Calculated properties

- Pb2NH in P-3m1: vdW-DF2 volume per atom 20.8 Å^3/atom
- Ti2N2S in P-3m1: PET-OMAD-S (machine-learned potential) volume per atom 11.8 Å^3/atom
- Hg2Cd2Se2TeS in P1: r²SCAN volume per atom 29.7 Å^3/atom
- CaCd7O8 in P3m1: PBEsol volume per atom 16.2 Å^3/atom
- In2GaAl2P3Sb2 in Cm: MACE-MPA-0 (machine-learned potential) volume per atom 26.0 Å^3/atom
- Mg2ZnO3 in I4/mmm, +1.6% uniaxial strain along [001]: TM volume per atom 9.6 Å^3/atom
- K2HOCl in P21/m, +1% uniaxial strain along [001]: r²SCAN volume per atom 21.0 Å^3/atom
- Pd3Ge2 in P-3m1: HSE06 volume per atom 16.2 Å^3/atom
- AlPd2 in I4/mmm: PET-OMAD-S (machine-learned potential) volume per atom 14.1 Å^3/atom
- BaRhSbO6 in P312: LDA volume per atom 14.8 Å^3/atom
- L12 TiAl3, under biaxial strain of +0.5% in the (001) plane: HSE03 volume per atom 15.6 Å^3/atom
- SrNiSeO6 in P312, at 2 GPa: LDA volume per atom 11.6 Å^3/atom
- ordered Mg0.75Hg0.25O in Cmmm: PBEsol volume per atom 10.8 Å^3/atom
- TiNb5 in C2/m: PET-MAD-S 1.6 (machine-learned potential) volume per atom 18.0 Å^3/atom
- BaCaCdS3 in Cmcm: SevenNet-l3i5 (machine-learned potential) volume per atom 26.7 Å^3/atom
- BaAuO2 in C2/m: PBEsol volume per atom 17.6 Å^3/atom